ZnSe(110) on CuGaSe<sub>2</sub>(101), lattice match 2 by r2SCAN+rVV10 with HSE06 band edges => valence offset (film less substrate) -0.574 eV, conduction offset (film less substrate) 0.404 eV; vs measured: the interface of ZnSe with CuGaSe2: valence band offset = 0.6 eV (in size, core-level XPS)
R-3m KDyS2(10-11) on R-3m Sb2Te3(0001) by r2SCAN+rVV10 with HSE06 band edges (remark: 4f levels left out) => valence offset (film less substrate) -0.842 eV, conduction offset (film less substrate) 2.11 eV
Sc<sub>2</sub>O<sub>2</sub>S(0001) on RbCl(100) by r2SCAN+rVV10 with HSE06 band edges => valence offset (film less substrate) 1.62 eV, conduction offset (film less substrate) -1.43 eV
TiPtGe(110) on Ba<sub>2</sub>MgWO<sub>6</sub>(110) by r2SCAN+rVV10 with HSE06 band edges => valence offset (film less substrate) 3.81 eV, conduction offset (film less substrate) 1.02 eV
HgI<sub>2</sub>(001) on Ca<sub>4</sub>P<sub>2</sub>O(001), lattice match 2 by r2SCAN+rVV10 with HSE06 band edges => valence offset (film less substrate) -0.929 eV, conduction offset (film less substrate) -1.20 eV
BaSiF<sub>6</sub>(10-10) on CaO(100), lattice match 2 by r2SCAN+rVV10 with HSE06 band edges => valence offset (film less substrate) -4.59 eV, conduction offset (film less substrate) 0.410 eV
CaMg<sub>2</sub>Sb<sub>2</sub>(0001) on Si(100) by r2SCAN+rVV10 with HSE06 band edges => valence offset (film less substrate) 0.256 eV, conduction offset (film less substrate) 0.314 eV
cubic HfO<sub>2</sub>(111) on Ca<sub>5</sub>P<sub>3</sub>O<sub>12</sub>F(0001) by r2SCAN+rVV10 with HSE06 band edges => valence offset (film less substrate) 0.762 eV, conduction offset (film less substrate) -1.35 eV
InNbO<sub>4</sub>(010) on BeSe(110) by r2SCAN+rVV10 with HSE06 band edges => valence offset (film less substrate) -2.82 eV, conduction offset (film less substrate) -1.28 eV
AgGaSe<sub>2</sub>(101) on Ba<sub>2</sub>ZnN<sub>2</sub>(110) by r2SCAN+rVV10 with HSE06 band edges => valence offset (film less substrate) -0.0225 eV, conduction offset (film less substrate) 0.182 eV
BP(110) on Y<sub>2</sub>O<sub>3</sub>(110) by r2SCAN+rVV10 with HSE06 band edges => valence offset (film less substrate) 2.81 eV, conduction offset (film less substrate) -0.916 eV
RbH(100) on BaSnO<sub>3</sub>(100) by r2SCAN+rVV10 with HSE06 band edges => valence offset (film less substrate) 0.128 eV, conduction offset (film less substrate) 1.44 eV
Pnma CaMnO3(010) on C2/c BiVO4(010) by r2SCAN+rVV10 with HSE06 band edges => valence offset (film less substrate) -0.260 eV, conduction offset (film less substrate) -1.49 eV
rhombohedral MoS<sub>2</sub>(0001) on hexagonal CdSe(10-10) by r2SCAN+rVV10 with HSE06 band edges => valence offset (film less substrate) 0.386 eV, conduction offset (film less substrate) 0.340 eV
PtF<sub>4</sub>(110) on SnSe<sub>2</sub>(0001) by r2SCAN+rVV10 with HSE06 band edges => valence offset (film less substrate) -1.57 eV, conduction offset (film less substrate) 0.460 eV
SrO(100) on ferroelectric orthorhombic ZrO<sub>2</sub>(100) by r2SCAN+rVV10 with HSE06 band edges => valence offset (film less substrate) 0.854 eV, conduction offset (film less substrate) 0.128 eV
MoO<sub>3</sub>(100) on HfSe<sub>2</sub>(0001) by r2SCAN+rVV10 with HSE06 band edges => valence offset (film less substrate) -2.94 eV, conduction offset (film less substrate) -0.734 eV
AgCl(111) on SrUO<sub>4</sub>(01-12) by r2SCAN+rVV10 with HSE06 band edges => valence offset (film less substrate) 1.28 eV, conduction offset (film less substrate) 0.278 eV
BeAl<sub>2</sub>O<sub>4</sub>(100) on La<sub>2</sub>Si<sub>2</sub>O<sub>7</sub>(001) by r2SCAN+rVV10 with HSE06 band edges => valence offset (film less substrate) 0.686 eV, conduction offset (film less substrate) 2.14 eV
SnO(001) on BeO<sub>2</sub>H<sub>2</sub>(011) by r2SCAN+rVV10 with HSE06 band edges => valence offset (film less substrate) 4.06 eV, conduction offset (film less substrate) -3.30 eV
RbTmS<sub>2</sub>(0001) on GaAs(111)B by r2SCAN+rVV10 with HSE06 band edges (remark: 4f levels left out) => valence offset (film less substrate) -2.05 eV, conduction offset (film less substrate) -0.178 eV
R3m InSe(0001) on P21/c BaO2H2(001) by r2SCAN+rVV10 with HSE06 band edges => valence offset (film less substrate) 0.334 eV, conduction offset (film less substrate) -5.02 eV
C2/m Ga2O3(100) on R-3m CuAlO2(01-12) by r2SCAN+rVV10 with HSE06 band edges => valence offset (film less substrate) -3.04 eV, conduction offset (film less substrate) -2.36 eV
SrTe(100) on monoclinic HfO<sub>2</sub>(11-1) by r2SCAN+rVV10 with HSE06 band edges => valence offset (film less substrate) 2.98 eV, conduction offset (film less substrate) -0.489 eV